Computed values

[r2SCAN] amorphous mixed oxide of indium, gallium and zinc in the atomic proportions 2:1:2, 91 O atoms, quenched structure 5, no defects (remark: not checked against measurements; a learned potential made the glass): initial-state ΔBE(O 1s), avg. of the 13 atoms bonded to 2 In + 2 Zn vs. avg. of all O = -0.03 eV, initial-state O 1s core-electron binding energy (CEBE) relative to the mean of all O atoms, averaged across the 4 with bonds to 3 In = -0.35 eV, initial-state ΔBE(O 1s), avg. of the 7 atoms bonded to 3 In + 1 Zn vs. avg. of all O = 0.06 eV, initial-state O 1s core-electron binding energy (CEBE) relative to the mean of all O atoms, averaged across the 3 with bonds to 4 In = 0.12 eV, initial-state ΔBE(O 1s), avg. of the 4 atoms bonded to 1 In + 2 Ga vs. avg. of all O = 0.32 eV, avg. O 1s ΔBE vs. overall mean (initial state, 9 sites bonded to 1 In + 1 Ga + 1 Zn) = -0.10 eV
[HSE06 on r2SCAN geometries] amorphous In-Zn oxide (In:Zn = 1:2), O atom (bonded to 2 In and 2 Zn; 2.89 Å from the defect) at interstitial H (charge -1; as H on metal; nearest metals Zn at 1.8 Å, In at 2.0 Å, In at 2.1 Å, Zn at 2.9 Å and Zn at 2.9 Å) (remark: such values missed their lab check; a learned potential made the glass; usually not the lowest form at this charge; includes a lasting rearrangement of the glass): oxygen-17 quadrupolar coupling C_Q = -1.19 MHz
[r2SCAN with semicore states] a-In-Ga-O (cation ratio In:Ga = 3:1), O atom (bonded to 4 Ga at 1.88 to 2.28 Å), quenched structure 6, no defects (remark: such values missed their lab check; a learned potential made the glass): oxygen-17 quadrupolar coupling C_Q = 1.29 MHz
[r2SCAN ΔSCF on r2SCAN+rVV10 geometries] bare Al(111) slab, surface Al atom (bonded to 9 Al, and to Si of the adsorbate; 0.1 Å above the adsorbate-free surface's top heavy atom) beside intact adsorbed Si2Cl6, adsorbed at a surface density of 0.91 × 10¹⁴ per cm² (remark: its lab check passed, but had no case like this; partly dissociated, with a bond stretched by over 18%; at best metastable, as a reacted form is lower): Al 2p3/2 core-level binding energy relative to E_F (calibrated against one experimental peak) = 72.53 eV, Al 2p3/2 CLS relative to the substrate component = -0.12 eV, Al 2p3/2 BE shift from the substrate line (initial-state part only) = -0.15 eV, final-state contribution to the Al 2p3/2 core-level shift relative to the substrate peak = 0.03 eV
[ωB97X-D3(BJ)] homogeneous gas reaction in which Si(OCH3)4 and AlCl3 swap ligands to yield SiCl(OCH3)3 and Al(CH3O)Cl2: Si–O bond distance (reacting bond, first reactant) = 1.63 Å, Mayer bond index for the Si-O bond that reacts in the first reactant = 1.21, Si Hirshfeld charge (first reactant) = 0.55 e, d(Al–Cl) of the reacting bond in the second reactant = 2.07 Å, Al–Cl Mayer bond order in the second reactant (reacting bond) = 1.27, Hirshfeld partial charge on the Al atom of the second reactant = 0.54 e
[r2SCAN+rVV10] otherwise H-passivated Ge(001)-2×1 surface, reaction SiH3Cl(g) → SiH3* + Cl* (dissociative adsorption; SiH3 goes to the Ge atom and Cl to the Sn atom) at neighbouring atoms of two dimers in one row (bare Ge and bare Sn), in-plane supercell area 2.56 nm²: d(Si–Ge) at the TS (bond formed) = 2.73 Å, d(Cl–Sn) at the TS (bond formed) = 2.70 Å, transition-state interatomic distance of the Si–Cl bond broken in the reaction = 2.28 Å, lower bound on ν‡ (imaginary mode, absolute value) = 203 cm⁻¹
[ωB97M-V/SMD//B3LYP-D4] first transition state (TS1) for breaking the Si-N bond of the Si3N4 model cluster SiF3-N(SiH3)2 with H3PO4 in water, 2 further explicit waters, etchant at 1 mol/L, associative path; at this point: Si-O forms: bond order (Wiberg) of the Si–N linkage to the departing fragment = 0.83, IAO partial charge of the central Si = 2.03 e, leaving-nitrogen IAO charge = -1.34 e, Wiberg bond order of the Si–O bond being formed = 0.12
[RPBE//rev-vdW-DF2] CH3O adsorbed on Mo(110) precovered with 6.2 O per nm², 1.12 nm² cell (remark: the same calculation in rev-vdW-DF2 missed its lab check on clean surfaces): formation energy relative to CH4(g), H2O(g) and H2(g) = 0.49 eV, coverage-induced change in adsorption energy from the clean surface (positive if weaker) = 0.18 eV
[r2SCAN] amorphous In-Zn oxide (In:Zn = 2:1), O atom (bonded to 3 In and 1 Zn; to 2 In and 2 Zn without the defect; 2.80 Å from the defect) at an O vacancy holding one H (charge -1; as H on metal; the missing O was bonded to 2 In and 2 Zn; nearest metals Zn at 1.8 Å, In at 1.8 Å, Zn at 2.3 Å, In at 2.3 Å and Zn at 3.3 Å) (remark: not checked against measurements; a learned potential made the glass; the structure isn't a minimum in HSE06; it may ionize in a larger cell; metals trap two of the electrons, and in HSE06 such forms are almost never as stable as charge +1; without the cell's charged background, about 0.2 eV higher per unit of positive charge; with the core hole its sign may differ): initial-state O 1s core-level binding energy shift relative to the O average in the defect-free film = -0.25 eV, initial-state ΔBE(O 1s) vs. the same atom without the defect = 0.10 eV
[r2SCAN+rVV10] wurtzite AlN co-doped with Li (8.33% of cation sites) and Hf (16.7% of cation sites), zero stress, single Al36Hf8Li4N48 SQS, homogeneous polarization switching via the nonpolar h-BN-like phase (remark: this method missed its lab check; real films switch at far lower fields): forward intrinsic coercive field (maximum-slope estimate from the switching path) = 13.9 MV/cm, E_c (intrinsic, max. path slope, backward) = 15.4 MV/cm
[r2SCAN on HSE06 geometries] ferroelectric orthorhombic hafnia, substitutional tungsten on the hafnium site (W_Hf), charge -1, spin 3/2, about C1 symmetry, nucleus: W with 6 O at 2.07 to 2.23 Å, part of the defect and with the most spin (remark: the electron may be partly the host's own): atomic spin population (Voronoi partitioning) = 2.176 electrons
[r2SCAN+rVV10] GaN(0001) with three OH and one H2O per four outermost Ga atoms, one on each, In atom (in C2H6In; bonded to 2 C, and to 2 O of the surface) of the adsorbed product of the step O-H* + InMe3 → O-InMe2* + CH4, adsorbed at a surface density of 0.95 × 10¹⁴ per cm² (remark: the slab has an unscreened polarization field; the surface is metastable, as it has a lower form; the product may have lower forms): smallest bond length d(In–C) = 2.16 Å, maximum In–C bond length = 2.19 Å, smallest r(In–O) to a substrate atom = 2.19 Å, largest In(adsorbate)–O(surface) bond distance = 2.23 Å, vertical distance above the highest heavy atom of the adsorbate-free surface = 1.5 Å
[harmonic transition-state theory on rev-vdW-DF2] Hf(NH3)F2* → Hf(NH2)F2* + H* on Hf/N-terminated HfN(100) (remark: this method missed its lab check on barriers; the barrier may be too low, as DFT didn't follow the whole path): log10 of the rate constant of the forward reaction in s⁻¹ at 200 °C = 7.4, log10 of the rate constant of the forward reaction in s⁻¹ at 300 °C = 8.2, log10 of the rate constant of the forward reaction in s⁻¹ at 400 °C = 8.7, log10 of the reverse rate constant in s⁻¹ at 300 °C, per site at unit coverages = -0.7
[r2SCAN on HSE06 geometries] ordered Hf0.5Zr0.5O2 (space group Pc, No. 7), gallium–silicon defect pair (Ga_Hf–Si_Hf), spin-1/2 center of approximate C1 symmetry in the 0 charge state, polar o-phase, Hf and Zr ordered on alternate (001) planes (remark: a lower, rearranged state exists): sum of Ga atomic spin populations = 0.00 electrons, sum of Hf atomic spin populations = 0.00 electrons, sum of O atomic spin populations = 1.02 electrons, sum of Si atomic spin populations = -0.01 electrons, sum of Zr atomic spin populations = -0.01 electrons
[DD-r2SCAN] monoclinic zirconium dioxide (space group P21/c, No. 14), substitutional palladium on the zirconium site (Pd_Zr), total magnetic moment 1 μB for q = +1 and 0 μB for q = 0 (remark: the same atoms are lower as another defect; the host also self-traps holes; such values missed their lab check): vertical photoionization energy for hole emission from charge state +1 = 2.14 eV
[r2SCAN] amorphous Al2O3/bixbyite In2O3(001) heterostructure containing a near-interface C_O center with extra H, 0.4 Å into the a-Al2O3 from interface 1 (remark: one site in one model; a metastable level in HSE06; the passivant doesn't stay bonded at the defect; includes a wider rearrangement of the stack; an unsure charge correction; its depth differs with its charge; the same calculation in HSE06 missed its lab check): ε(+6/+5) − E_VBM of bixbyite In2O3 = 0.01 eV
[rev-vdW-DF2//r2SCAN+rVV10] Zr(NMe2)4 adsorbed on a free monolayer of h-BN, associative (non-dissociative) adsorption at 0.74 nm⁻² (remark: not checked against measurements): adsorption energy (negative if bound) = -0.61 eV
[r2SCAN+rVV10] clean a-Al2O3 surface, etch step CH3F(g) → CH3 (on 1 O) + F (on 1 Al), with the surface's O-Al and O-Al formed, and O-Al parted (CH3F breaking its C-F bond), A_cell = 1.11 nm² (remark: one patch of a glass that a learned potential made; charges from the smooth valence density): transition-state Bader charge q of the reacting aluminum atom = 2.49 e, transition-state Bader charge q of the reacting oxygen atom = -1.62 e, transition-state Bader charge q of the reacting carbon atom = 0.02 e, transition-state Bader charge q of the reacting fluorine atom = -0.77 e
[PBE0-D3(BJ) on r2SCAN+rVV10 geometries] a-GeS2, reaction S-S + H2O → S-OH + H-S of one molecule with one S-S bond, single S–S bond (2.06 Å) chosen for a low TS energy, attacked S with 1 S and 1 Ge neighbours, leaving S with 1 S and 1 Ge neighbours at an angle of 100° to the bond (remark: a learned potential made the glass): calculated gamma-point energy gap of the simulation cell before exposure to the molecule = 2.79 eV, calculated zone-center band gap of the supercell with the intact molecule next to the reaction site = 2.81 eV, calculated E_g (supercell, Γ, product state) = 2.82 eV
[r2SCAN] V_O + H + F complex near the a-SiO2/a-InGaZnO4 interface, 6.4 Å into the a-InGaZnO4 from interface 1 (remark: one site in one model; shallow levels aren't counted): thermodynamically stable charge state for all Fermi levels in the gap of amorphous InGaZnO4 = 2 e
[LAK on r2SCAN geometries] a-Ga-Zn-O (cation ratio Ga:Zn = 5:1), Ga atom (bonded to 5 O; 2.56 Å from the defect) at an O vacancy (charge +2; the missing O was bonded to 3 Ga; nearest metals Ga at 2.2 Å, Ga at 2.5 Å, Ga at 2.6 Å, Ga at 3.1 Å and Zn at 3.1 Å) (remark: such values missed their lab check; a learned potential made the glass): C_Q(⁷¹Ga) = 20.8 MHz
[PBEsol on r2SCAN geometries] Al3Ru2 (space group I4/mmm, No. 139), vacancy-mediated migration of tantalum, Ta substituting for Ru together with an Ru vacancy as the initial state, whose lowest-energy solute-vacancy complex places Ta on an Al site (remark: the same calculation in r2SCAN missed its lab check; an upper bound): extrinsic diffusion activation energy (fixed vacancy concentration) = 3.12 eV
[harmonic transition-state theory on rev-vdW-DF2] the reaction Mo(HN(CH3)2)(N(CH3)2)3N* → Mo(N(CH3)2)3N* + HN(CH3)2* on Mo/N-terminated β-Mo2N(001) (remark: this method missed its lab check on barriers; only an estimate, as no saddle converged): log10 of the rate constant of the forward reaction in s⁻¹ at 200 °C = 5.2, log10 of the rate constant of the forward reaction in s⁻¹ at 300 °C = 6.9, log10 of the rate constant of the forward reaction in s⁻¹ at 400 °C = 8.1, log10 of the reverse rate constant in s⁻¹ at 300 °C, per site at unit coverages = -9.9
[B3LYP-D4/C-PCM] transition state in the aqueous oxidation of the Ge-H bond of Ge(SiH3)3-H (a cluster model of SiGe) by ClO⁻, 3 further explicit waters, etchant at 1 mol/L, one-step oxidation; at this point: Ge-O forms, H-O forms, Ge-H breaks and O-Cl breaks: germanium–hydrogen separation along the bond to the leaving group = 1.646 Å, imaginary frequency (absolute value) = 612 cm⁻¹, length of the forming Ge–O bond = 2.964 Å, angle between the incoming and leaving groups at the reaction center = 0 deg